With TM, we obtain for SnAl2Pd9 in #164 (remark: doubtful: the cell and its end members may not have kept one structure) a mixing energy relative to Pd3Sn and Pd3Al in the Pm-3m structure of 12.25 meV/atom.

With SCAN, we obtain for Pd9AlSn2 in P-3m1 (remark: doubtful: it includes the strain energy of another functional's geometry) a mixing energy relative to Pd3Sn and Pd3Al in the Pm-3m structure of 13.21 meV/atom.